## SrSnSe2 (P4/mmm)
r²SCAN+rVV10 results
bulk-to-shear modulus ratio: 1.84
longitudinal acoustic velocity: 4.08 km/s
transverse wave speed cT: 2.29 km/s
Debye-averaged speed of sound: 2.55 km/s
Debye temperature: 248 K
lower limit of lattice thermal conductivity: 0.51 W/(m·K)